Computed values

crystal, symmetry, case, method, remark, result, experiment
galena (PbS), -, "+1% biaxial strain parallel to (110), zero out-of-plane strain", AM05, -, calculated minimum direct band gap 0.485 eV, "unstrained PbS (rocksalt, Fm-3m): smallest direct gap = 0.41 eV (300 K, direct)"
CdGeI4, C2/m, -, GW (G₀W₀@HSE06), -, calculated minimum direct band gap 3.407 eV, -
TeSe, P1, -1% uniaxial strain along [100], HSE06+D3, "doubtful: the step to a band edge, which was taken from another method's bands, may not hold here", calculated minimum direct band gap 1.532 eV, "unstrained Se0.5Te0.5 (alloy, P3121): optical gap = 0.75 eV (approximate, nominal composition, optical absorption)"
CdSiP2, P-4m2, -, HSE06, -, calculated minimum direct band gap 1.314 eV; optical transition energy (median) 5.126 eV, "CdSiP2 (chalcopyrite, I-42d): smallest direct gap = 2.75 eV (300 K, A, B, C transitions unresolved, electroreflectance)"
Ge2N2O, Cmc2_1, +2% uniaxial strain parallel to [010], PBE0@PBE, -, calculated minimum direct band gap 5.095 eV, -
Mg2Cd3S4Se, Imm2, -, HSE06, -, calculated minimum direct band gap 2.639 eV, -
Sr2CaI6, C2/m, -, r2SCAN0, -, calculated minimum direct band gap 5.858 eV, -
ZnHfO3, R3c, -, CAM-B3LYP, -, calculated minimum direct band gap 8.549 eV, -
Ag2ZnSiS4, Pc, -, HLE17, -, calculated minimum direct band gap 2.970 eV, optical gap = 3.28 eV
XeF4, I4/m, +4.5% shear strain between [001] and [110], HSE06+D3, -, calculated minimum direct band gap 5.391 eV; ΔE vs. the undeformed cell 0.523 meV atom⁻¹; σ_shear 0.110 GPa, -
C8H10N2O3, Cc, external pressure of 2 GPa, LDA, doubtful: the cell isn't fully relaxed, calculated minimum direct band gap 2.275 eV, -
Ba2PH, P4/nmm, cell parameters taken from Ba2AsH, evGW0@r2SCAN, -, calculated minimum direct band gap 1.579 eV, -
Na2TlNbO4, I-42m, (110)-plane biaxial strain: +2%, HSE06, -, calculated minimum direct band gap 4.701 eV; directional harmonic mean hole mass ⟨1/mh*⟩⁻¹ 2.385 m_e, -
Li4SiGeS6, Cm, -1.5% biaxial strain in the (001) plane, RS-DDH, -, calculated minimum direct band gap 2.867 eV, -
BeZn3Se2Te2, Pmm2, -, HSE06, -, calculated minimum direct band gap 2.413 eV, -
4H-ZnS, -, -2% uniaxial strain parallel to [1-100], B3PW91, -, calculated minimum direct band gap 3.553 eV, "unstrained ZnS (4H, P63mc): band gap = 3.85 eV"
Be2Zn3S3Te2, R3m, +5.4% [0001]/[1-100] shear strain, DD-r2SCANH, -, calculated minimum direct band gap 1.923 eV, -
ordered Rb0.4Na0.6Br, C2/m, -, HSE06, -, calculated minimum direct band gap 5.173 eV, -
Si4H8N2S2, C2/c, -, HSE06, -, calculated minimum direct band gap 4.738 eV, -
2H-CuAlO2, P63/mmc, +1.5% biaxial strain in the (10-10) plane, r2SCAN+D4, -, calculated minimum direct band gap 2.848 eV, -
B3 MgS, -, -, vdW-DF3-opt2, -, calculated minimum direct band gap 3.343 eV, -
In6GaAs7, R3, cell parameters taken from In6GaP7, HSE06, -, calculated minimum direct band gap 1.166 eV, -
Ag2CuPO4, P1, +0.8% uniaxial strain along [001], LAK, -, calculated minimum direct band gap 1.308 eV, -
Sr2CdO2I2, C2/m, -, RS-DDH, -, calculated minimum direct band gap 4.859 eV, -
Al7As4Sb3, R3, +2.4% uniaxial strain parallel to [0001], LDA, -, calculated minimum direct band gap 1.318 eV, -
C2H6Ca, P21/c, -, HSE06+D3(BJ), -, calculated minimum direct band gap 4.565 eV, -
BrI, Cmcm, "-3% biaxial strain parallel to (001), zero out-of-plane strain", HSE06+D3, -, calculated minimum direct band gap 2.506 eV; direction-averaged in-plane stress σip (positive for tension) -0.328 GPa, -
Ba2GeTe3, P-3m1, -, r2SCAN, -, calculated minimum direct band gap 1.628 eV, -
C26H16O2, P2_1/c, -, r2SCAN+D3(BJ)-ATM, -, calculated minimum direct band gap 2.013 eV, -
PbH4, C2/c, -, evGW@r2SCAN, -, calculated minimum direct band gap 7.704 eV, -
MgCdZn4Te6, P3m1, -, HSE06, -, calculated minimum direct band gap 1.853 eV; directional harmonic mean hole mass ⟨1/mh*⟩⁻¹ 0.348 m_e, -
Na4MgSi2Se6, C2, -3% uniaxial strain along [100], MS1, -, calculated minimum direct band gap 3.495 eV, "unstrained Na4MgSi2Se6 (monoclinic, C2): band gap = 2.85 eV"